Computed values

Q: What does rev-vdW-DF2 give for atomic I adsorbed on Si-terminated NbSi2(10-12) precovered with 16.3 F per nm² (1.53 nm² cell) (remark: the surface itself rearranges; the layer rearranges into a higher form than its reference, and a lower one may exist; the layer has a lower arrangement that the search missed; may include a further rebuilding of the surface)?
A: The net Bader charge on the adsorbate is -0.27 e, the work function change on adsorption is 0.03 eV and the highest harmonic wavenumber of the adsorbate is 144 cm-1.

Task: estimate the r²SCAN result for fluorine incorporated in place of oxygen in the amorphous InGaZnO4 network (on O site, pre-defect bond distances to Zn/In/In = 1.96/2.03/2.08 Å, E_C − E_F = 0, w.r.t. ½F2 and ½O2) (remark: a learned potential made the glass; not checked against measurements; one site in one model).
Answer: formation energy (charge +1) -1.11 eV

Task: estimate the r²SCAN result for a Ga atom (bonded to 4 O; 3.19 Å from the defect) at an O vacancy with one H 2.8 Å away (charge -1; as H on metal; the missing O was bonded to 3 Ga; the metals nearest to the vacant site are Ga at 1.5 Å, Ga at 1.7 Å, Ga at 2.2 Å, Ga at 3.2 Å and Ga at 3.3 Å) in a-InGaO (In:Ga = 1:5) (remark: not checked against measurements; a learned potential made the glass; metals trap two of the electrons, and in HSE06 such forms are almost never as stable as charge +1; without the cell's charged background, about 0.2 eV higher per unit of positive charge; with the core hole its sign may differ).
Answer: initial-state Ga 1s binding-energy shift (relative to its element's mean in the defect-free film) 0.04 eV and initial-state Ga 1s binding-energy shift (relative to the same atom without the defect) 0.15 eV

Q: What does r²SCAN+rVV10 on r²SCAN geometries give for Co_i in a-C:H with 36 at.% H (q = -1, midgap Fermi level, mean over the most stable site in each supercell) (remark: not checked against measurements; the glass is a bond-switching model; charge or spin leaves the guest in some cells; the glass settled further in some cells)?
A: The solution energy (against bulk Co) is 2.20 eV and the solution energy (against a free Co atom) is -2.70 eV.

Q: What does rev-vdW-DF2//r²SCAN+rVV10 give for the ligand transfer F* + SiHCl(CH3)2 → Cl* + SiHF(CH3)2, which hands Cl to a top Zr atom (originally bonded to 6 F) on (100)-oriented β-ZrF4 surface (A = 1.54 nm² per surface cell) (remark: r2SCAN+rVV10 missed its lab check on barriers; a more strongly bound state lies off this path)?
A: The overall barrier (largest rise from any state to a later one, desorption included) is 0.82 eV.

Task: estimate the RPBE on r²SCAN geometries result for Mn impurity in NbN [P-6m2] (chemical-potential range limited by precipitation of the pure elements or by vacancies forming spontaneously, without other compounds as competing phases) (remark: the same calculation in r2SCAN missed its lab check).
Answer: equilibrium activation energy of diffusion by Nb vacancies, from its most stable site (Nb-rich) 5.38 eV and equilibrium activation energy of diffusion by Nb vacancies, from its most stable site (N-rich) 3.47 eV

Task: estimate the harmonic transition-state theory on RPBE//rev-vdW-DF2 result for breakdown of CCCHO already adsorbed on iridium (100) into HCO* and C2*.
Answer: log10 of the forward rate constant in s⁻¹ (200 °C) 5.4, log10 of the forward rate constant in s⁻¹ (300 °C) 6.8, log10 of the forward rate constant in s⁻¹ (400 °C) 7.8 and log10 of the backward rate constant in s⁻¹ (300 °C, per site at unit coverages) 7.5

Q: What does r²SCAN with HSE06 band edges give for K_i in ordered Hf0.5Zr0.5O2 [P-1] (atomically ordered alloy) (remark: a lower state may be missing)?
A: The highest stable charge is 1 e and the lowest stable charge is 0.00 e.

Task: estimate the PBE0-D3(BJ)//ωB97X-D3(BJ) result for the entrance-channel complex for gas-phase formation of AlH(GeH2CH3)(CH3) from AlH(CH3)2 and GeH2 by insertion (singlet spin state) (remark: not checked against measurements).
Answer: enthalpy at 298 K relative to the separated reactants -180.1 kJ/mol

Q: What does rev-vdW-DF2//r²SCAN+rVV10 give for the etch step Br2(g) → Br (held as an anion, near the surface but with no covalent bond to it) + Br (on a further Si and its neighbour Si), with the surface's Si-Si parted (the first reaction of Br2 near the Si-Si chain bond of (*Si)(*SiH)2SiBr) on H-terminated Si(110) (one H per surface Si atom) (1.25 nm² slab model) (remark: not checked against measurements)?
A: The adsorption energy before reaction (negative if bound) is -0.38 eV and the reaction energy (from the separated reactants to the product) is 0.15 eV.

Q: What does r²SCAN give for Au migration by the vacancy mechanism in Nb [Im-3m] (path: the lowest for long-range travel, on Nb's site, paired with a vacancy of Nb) (remark: an unconfirmed saddle; the same calculation in PBEsol missed its lab check)?
A: The migration volume (positive if pressure raises the barrier) is 0.7 Å³, the slope of the migration barrier with tensile biaxial strain in the (110) plane (minimum over orientations) is -74 meV/%, the slope of the migration barrier with tensile biaxial strain in the (110) plane (maximum over orientations) is 67 meV/% and the slope of the migration barrier with tensile strain under uniaxial stress along [100] is -2 meV/%.

Task: estimate the collision-limit rate theory on PBE0-D3(BJ)//ωB97X-D3(BJ) result for the homogeneous gas reaction in which TiH2F2 and BH3 swap ligands to yield TiH3F and BH2F (remark: not checked against measurements; no saddle was found, and the real rate may be far lower; the pair may be trapped as a complex).
Answer: log10 of an upper bound on the rate constant in cm³ molecule⁻¹ s⁻¹ (100 °C, high-pressure limit) -20.6, log10 of an upper bound on the rate constant in cm³ molecule⁻¹ s⁻¹ (200 °C, high-pressure limit) -18.1, log10 of an upper bound on the rate constant in cm³ molecule⁻¹ s⁻¹ (300 °C, high-pressure limit) -16.4 and log10 of an upper bound on the rate constant in cm³ molecule⁻¹ s⁻¹ (400 °C, high-pressure limit) -15.3

Q: What does RPBE on r²SCAN geometries give for an Na atom dissolved interstitially in amorphous Ru50Zr50 (initial guess: largest voids, structure relaxed, mean across sites) (remark: not checked against measurements; a learned potential made the glass)?
A: The solution energy (against bulk Na) is 1.94 eV and the solution energy at the easiest hop's saddle (against bulk Na) is 3.32 eV.

Q: What does r²SCAN+rVV10 give for the band of the Si-O stretch of O bonded to C and Si (mixed with the C-C stretch of CH3 bonded to C; one mode per cell) at the reacting site after the step O-H* + SiMe3(OEt) → O-SiMe2(OEt)* + CH4 on amorphous SiO2 with 4.1 OH/nm² (A_cell = 1.5 nm²) (remark: one small patch, and a learned potential made the glass; the product may have lower forms)?
A: The mean length of the stretching bonds is 1.663 Å, the Cartesian force constant between the bond's two atoms (along the bond) is 20.8 eV/Å² and the share of the named motion in the band is 29 %.

Task: estimate the r²SCAN ΔSCF on r²SCAN+rVV10 geometries result for a C atom (in C11H18OTi; bonded to 3 H and O) of the adsorbed product of the step O-H* + O-Ti(C5Me5)(OMe)2* → (O)2Ti(C5Me5)(OMe)* + MeOH (earlier: Ti(C5Me5)(OMe)3 binds at O-H and loses OMe as MeOH) on hydroxylated anatase TiO2(001) slab with 4.7 terminally bound OH per nm² of surface (at a coverage of 0.78/nm²) (remark: its lab check passed, but had no case like this; the real surface's full reconstruction is left out; the product may have lower forms).
Answer: core-level C 1s binding energy (from the vacuum level of the adsorbate-free surface, calibrated to one measured line) 291.81 eV

Task: estimate the r²SCAN+rVV10//rev-vdW-DF2 result for the reaction Cu(hfac)2* + H* → Cu(hfac)* + Hhfac* on Al/Cu-terminated θ-CuAl2(101) (Hhfac: hexafluoroacetylacetone (enol), hfac: hexafluoroacetylacetonate) (remark: the same calculation in rev-vdW-DF2 missed its lab check; a bond is so stretched that an adsorbate may be little more than its pieces; the barrier may be far too high, as the path may not begin at the reactant's lowest pose; only an estimate, as no saddle converged).
Answer: activation barrier from the separately adsorbed reactants 1.60 eV

Q: What does DD-r²SCAN give for Hf_Al in θ-Al2O3 (on Al bonded to 6 O at 1.93 Å on average, magnetization 0 μB per cell at charge +1 and 1 μB per cell at charge 0) (remark: such values missed their lab check)?
A: The emission width at 0 K (hole capture at charge 0) is 0.72 eV.

Task: estimate the rev-vdW-DF2//r²SCAN+rVV10 result for the reaction H(g) + Cl* → HCl(g) (abstraction by a radical) at a surface Si atom on 3C-SiC(001) (2×1), H-covered apart from the site (neighbouring Si atom carrying H, lateral cell area 1.52 nm²) (remark: not checked against measurements).
Answer: adsorption energy before reaction (negative if bound) -0.07 eV, reaction energy (from the separated reactants to the separated products) -0.26 eV, reaction energy (from the separated reactants to the adsorbed products, before desorption) -0.38 eV and desorption energy of the gaseous product 0.12 eV

Q: What does HSE06 on r²SCAN geometries give for an O atom (neighbours Ga at 1.86 Å (which has 4 O), Ga at 1.96 Å (5 O), Ga at 1.98 Å (4 O); 5.26 Å from the defect) at an O vacancy (charge +1; the missing O was bonded to 3 Ga; nearest metals Ga at 2.1 Å, Ga at 2.5 Å, Ga at 2.6 Å, Zn at 2.7 Å and Ga at 3.5 Å) in non-crystalline In–Ga–Zn oxide with [In]:[Ga]:[Zn] = 1:3:2 (remark: not checked against measurements; a learned potential made the glass; this form is never the stable one in HSE06)?
A: The isotropic ¹⁷O hyperfine coupling is -85.0 MHz, the principal ¹⁷O hyperfine value (smallest in size) is -66.0 MHz, the principal ¹⁷O hyperfine value (middle in size) is -66.0 MHz and the principal ¹⁷O hyperfine value (largest in size) is -123 MHz.

Task: estimate the ωB97X-D3(BJ) result for the transition state of the gas-phase reaction MoCp2 + Si(OH)(OSiH3)3 → MoH(OSi(OSiH3)3)Cp2 (singlet path; second reactant: a molecular model of a lone silanol; surface modeled: silica).
Answer: magnitude of the imaginary frequency 1255 cm-1 and total Hirshfeld charge on the first reactant's atoms 0.18 e

Task: estimate the RPBE//rev-vdW-DF2 result for Al(CH3O) adsorbed on Al-terminated D023-ZrAl3(110) (remark: the same calculation in rev-vdW-DF2 missed its lab check).
Answer: formation energy (against Al(s), CH4(g), H2O(g) and H2(g)) 0.48 eV

Q: What does r²SCAN give for the N_Se-V_Se complex in ZnSe (charge +1, Cs symmetry, local vibrational mode: the 2nd highest of 4) (remark: the structure may be metastable in r2SCAN)?
A: The harmonic wavenumber is 555 cm-1, the harmonic wavenumber (64-site cell, one k-point) is 555 cm-1 and the harmonic wavenumber (¹⁵N in place of ¹⁴N at the defect's N) is 537 cm-1.

Task: estimate the G0W0@ωB97X-D3(BJ)//ωB97X-D3(BJ) result for gaseous Mo(EtCp)2H (name: bis(ethylcyclopentadienyl)hydridomolybdenum) (remark: not checked against measurements).
Answer: binding energy of occupied level 13 (counted from the highest, with levels of like energy grouped) 13.6 eV, binding energy of occupied level 14 (counted from the highest, with levels of like energy grouped) 13.7 eV, binding energy of occupied level 15 (counted from the highest, with levels of like energy grouped) 14.4 eV, binding energy of occupied level 16 (counted from the highest, with levels of like energy grouped) 15.3 eV, binding energy of occupied level 17 (counted from the highest, with levels of like energy grouped) 16.6 eV and binding energy of occupied level 18 (counted from the highest, with levels of like energy grouped) 17.4 eV

Task: estimate the LDA result for an α-In2Se3-type monolayer of AlInS3 (S-Al-S-In-S from the bottom) (the polar form is the one with its fourfold metal below, in a form that is polar, but stacked as AbBaC, on the polar form's lattice) (remark: not checked against measurements).
Answer: energy relative to the polar form -6.25 meV per 5-atom cell